1. silinaite (NaLiSi2O5·2H2O): r2SCAN dimensionless Fröhlich coupling strength for electrons 2.57, electron-polaron binding energy E_b 189 meV, polaron effective mass m*_p (electron) 0.87 m₀, Fröhlich coupling constant α for holes 7.42, mean polar LO phonon energy 71 meV
2. Li4Ba3Sn8 in C2/m: HSE06+SOC undoped σ/τ along the least conducting axis at 300 K 24 ×10¹⁸ per Ω m s, undoped σ/τ along the least conducting axis at 600 K 24 ×10¹⁸ per Ω m s, undoped σ/τ along the least conducting axis at 900 K 26 ×10¹⁸ per Ω m s